According to SevenNet-l3i5 (machine-learned potential), rhombohedral Mg4ZnSe5 in R3m, no. 160 (uniaxial strain ∥ [1-100]: -1.5%) has a cell volume per atom of 26.2 A^3/atom.
At the r²SCAN level, tetragonal LaLuCu2O2Se2 in P4mm, no. 99 (-1% biaxial strain parallel to (100)) shows an ε(0) of 20.0.
At the GGA-PBEsol level, tetragonal CsKLi2Te2 in P4mm, no. 99 shows an ε(0) of 9.0.
According to GGA-PBEsol, monoclinic ScGe2SbTe5 in Cm, no. 8 (remark: doubtful) has a mean clamped-ion dielectric constant of 41.02 and a n_∞ (orientational average) of 6.404.
At the PET-OMat-S (machine-learned potential) level, Sn6STe5 in P-3m1 (-1.5% biaxial strain in the (10-10) plane) (remark: without LO-TO splitting) shows a maximum zone-center phonon frequency (no LO-TO splitting) of 182 cm⁻¹.
At the r2SCAN+rVV10 level, rhombohedral BSe in R-3m, no. 166 (-2% biaxial strain parallel to (0001)) shows a cell volume per atom of 15.7 A^3/atom.
According to r²SCAN, Lu2Rh2Sb in Immm has a room-temperature resistivity of 28.7 uOhm cm.
According to r2SCAN+D3(BJ)-ATM, tetragonal ScAuIn5 in P4/mmm, no. 123 has a cell volume per atom of 23.1 A^3/atom.
At the GGA-PBEsol level, TiTaAl6 in P4/mmm shows a near-Fermi-level density of states (DOS, window half-width ≈ 0.2 eV) of 0.281 states/eV per atom.
At the r2SCAN0 level, Sn4ZrS4Se6 in P3m1 shows a calculated direct band gap of 2.672 eV.
At the PET-OMat-S (machine-learned potential) level, Sr2TeCl2 in P-3m1 shows a G_H of 14.64 GPa, a VRH-averaged elastic modulus E of 38.15 GPa, a stiffness matrix element C11 of 49.98 GPa, a stiffness matrix element C12 of 24.00 GPa, a stiffness matrix element C13 of 26.05 GPa and a stiffness matrix element C33 of 39.80 GPa.
At the LDA level, tetragonal HfZr2Ru3 in P4/mmm, no. 123 shows a calculated electronic band gap of 0.00 eV.